Formula & System & Functional & Remark & N_broken (back bonds, per cell) \\
\hline
bare Pt(111) following hydrogen adsorption, 7.5 × 10¹⁴ cm⁻² H added & simulation cell with a 0.80 nm² cross-section parallel to the surface & r2SCAN+rVV10 & r2SCAN+rVV10's magnetism here may be an artefact & 0.0 \\
initially clean anatase TiO2(101) after substitution of 2.6 O atoms per nm², each by 2 Cl & simulation cell with a 1.16 nm² cross-section parallel to the surface & r2SCAN+rVV10 & - & 0.0 \\
initially bare (0001) surface of α-Al2O3 after O → 2 Br exchange at 2.9 O sites per nm² & simulation cell with a 1.37 nm² cross-section parallel to the surface & r2SCAN+rVV10 & a rebuilt layer, which a real surface needn't reach & 1 \\
4H-SiC(0001) surface with one OH on every topmost Si atom, after substitution of F for 1.0 OH per nm² & simulation cell with a 0.98 nm² cross-section parallel to the surface & r2SCAN+rVV10 & on the hexagonally stacked one of this polytype's two terraces; the starting surface has a lower form & 0.0 \\
Br-adsorbed Si(100) (θ = 10.2 Br/nm², clean starting surface: p(2×2), buckled dimers) & simulation cell with a 1.18 nm² cross-section parallel to the surface & r2SCAN+rVV10 & a rebuilt layer, which a real surface needn't reach & 5 \\
F-containing amorphous HfO2 (restructured, HF uptake of 6.7 molecules nm⁻²) & simulation cell with a 1.20 nm² cross-section parallel to the surface & r2SCAN+rVV10 & a rebuilt layer, which a real surface needn't reach; one patch of a glass that a learned potential made & 10 \\
amorphous SiO2 with free OH (rearranged, 2.8 HF adsorbed per nm²) & simulation cell with a 1.45 nm² cross-section parallel to the surface & r2SCAN+rVV10 & a rebuilt layer, which a real surface needn't reach; one patch of a glass that a learned potential made & 8 \\
fluorinated MgO(111), with 13.1 bridging F per nm², after replacing 6.6 O per nm² by 2 F each & 0.92 nm² cell & r2SCAN+rVV10 & a rebuilt layer, which a real surface needn't reach & 6 \\
F-adsorbed cubic TaN(100) (θ = 10.4 F/nm², initially adsorbate-free surface) & simulation cell with a 0.77 nm² cross-section parallel to the surface & r2SCAN+rVV10 & r2SCAN+rVV10's magnetism here may be an artefact; the slab may be too thin; the starting surface has a lower form & 0.0 \\
initially bare amorphous InGaZnO4 surface after substitution of 2 F for each of 7.7 O atoms per nm² & simulation cell with a 1.16 nm² cross-section parallel to the surface & r2SCAN+rVV10 & a rebuilt layer, which a real surface needn't reach; one patch of a glass that a learned potential made & 1 \\
rearranged form of bare β-Si3N4(0001), after replacing 2 N by 3 O at 4.0 places per nm² & simulation cell with a 1.50 nm² cross-section parallel to the surface & r2SCAN+rVV10 & a rebuilt layer, which a real surface needn't reach & 3 \\
bare Ni(100) following nitrogen adsorption, 4.2 × 10¹⁴ cm⁻² N added & simulation cell with a 0.96 nm² cross-section parallel to the surface & r2SCAN+rVV10 & its electronic state is in doubt & 0.0 \\
rearranged hydroxylated hexagonal La2O3(0001) surface with OH groups, after substitution of Br for 10.0 OH per nm² & simulation cell with a 1.20 nm² cross-section parallel to the surface & r2SCAN+rVV10 & a rebuilt layer, which a real surface needn't reach & 9 \\
1L MoS2, fluorine-for-sulfur substitution, 5.7 atoms/nm² & simulation cell with a 1.40 nm² cross-section parallel to the surface & r2SCAN+rVV10 & a rebuilt layer, which a real surface needn't reach & 8 \\
initially bare (110) surface of rutile SnO2 after exchanging 4.7 oxygen atoms per square nanometer for 2 chlorine atoms apiece & simulation cell with a 1.29 nm² cross-section parallel to the surface & r2SCAN+rVV10 & sensitive to the slab's thickness & 0.0 \\
(111) surface of cubic bixbyite In2O3, initially clean, after substitution of 2 Br for each of 0.6 O atoms per nm² & simulation cell with a 1.78 nm² cross-section parallel to the surface & r2SCAN+rVV10 & - & 0.0 \\